Simulation summary

Formula & Symmetry & Case & Theory & Remark & Result \\
\hline
KYNiCl₆ & P312 & - & GGA-PBEsol & without LO-TO splitting & maximum zone-center phonon frequency (no LO-TO splitting) 270 cm-1 \\
titanium triselenide (TiSe₃) & Cmcm & at 1 GPa & r2SCAN+D3(BJ) & - & cell volume per atom 21 Å³ per atom \\
Ag2InH5 & Cmcm & - & GGA-PBEsol & - & crystallographic density Dx 6.063 g/cc; avg. NN distance rNN 1.854 Å; a 3.248 Å; unit-cell edge length b 9.994 Å; c-axis lattice parameter 11.33 Å; average distance from the H site to its first coordination shell 1.937 Å \\
HfWAg & P4/nmm & - & r²SCAN & - & crystallographic density Dx 14.56 g/cc; avg. NN distance rNN 2.819 Å; a 3.301 Å; c-axis lattice parameter 9.843 Å; avg. NN distance at the W site (14 neighbors) 3.027 Å \\
TiOsFeAl & F4̄3m & - & WC & - & DOS near EF (about ±0.2 eV) 0.858 states/eV per atom; average band velocity magnitude at EF 2.645 10⁵ m/s; spin polarisation of the electronic states near the Fermi level -48.38 %; maximum local spin moment 0.763 Bohr magnetons \\
TlPbIBr₂ & Cmc2₁ & - & GGA-PBEsol & - & electron band mass 0.37 m_0 \\
InAlO₃ & Pm3̄m & - & HSE06 & doubtful & DOS near EF (about ±0.2 eV) 0.126 states/eV per atom \\
HfNb2WC3 & R3m & at 3 GPa & vdW-DF & - & DOS near EF (about ±0.2 eV) 0.435 states/eV per atom \\
CaBi₂GeO₆ & R3 & - & r²SCAN & - & cell volume per atom 14 Å³ per atom \\
ZnCoCr3AlSe8 & R3m & - & r²SCAN & not the ground state & net magnetic moment μ 0.9 μ_B/atom \\
NbTa & Cmmm & - & MS2 & - & formation enthalpy 0.0 eV atom⁻¹ \\
D03 triiron silicide & - & - & r²SCAN & - & bulk modulus K 175 GPa \\
lithium metaarsenite (LiAsO₂) & P2₁/m & - & PBE0 & - & calculated minimum direct band gap 4.884 eV \\
Sn₂Sb₂Te₃S₂ & Cm & - & MACE-MPA-0 (machine-learned potential) & - & cell volume per atom 32 Å³ per atom \\
Pd₂Ni & I4/mmm & spins alternating (110) planes & HSE03 & doubtful: it includes the strain energy of another functional's geometry & total energy relative to the FM-initialised calculation 119.7 meV per Ni atom \\
Ba₂Ru₂AsPF₂ & Imma & +1.5% shear strain between [100] and [001] & r²SCAN & - & avg. NN distance rNN 2.480 Å; shortest As–neighbor distance in the first coordination shell 2.442 Å; maximum distance from As to its first-shell neighbors 2.448 Å \\